First-principles data

VO (Cmc2_1), transition: Néel
functional: r2SCAN+U linear response
linear-response Curie–Weiss temperature Θ_CW: -1717 K

FeLiAs (Pnma), transition: Néel
functional: PBE linear response
linear-response Curie–Weiss temperature Θ_CW: -372 K

Ni3Mn2Ge3 (P6_3/mcm), transition: Curie
functional: PBE linear response
linear-response Curie–Weiss temperature Θ_CW: -997 K

PdTlBr3 (Cmcm), transition: Néel
functional: r2SCAN linear response
linear-response Curie–Weiss temperature Θ_CW: -250 K
magnon bandwidth from linear-response theory: 178 meV
spin-wave velocity v_sw from linear-response theory: 97.6 km/s

TcNiO3 (P-31c), transition: Néel
functional: r2SCAN linear response
linear-response Curie–Weiss temperature Θ_CW: -1011 K
magnon bandwidth from linear-response theory: 354 meV
spin-wave velocity v_sw from linear-response theory: 59.7 km/s

Sr2CuCoO4 (Pmmm)
functional: r2SCAN linear response
linear-response Curie–Weiss temperature Θ_CW: -185 K

FeNa2Se2 (Ibam), transition: Néel
functional: r2SCAN linear response
linear-response Curie–Weiss temperature Θ_CW: 586 K

MnRuO4 (P21/c), transition: Néel
functional: r2SCAN linear response
linear-response Curie–Weiss temperature Θ_CW: -556 K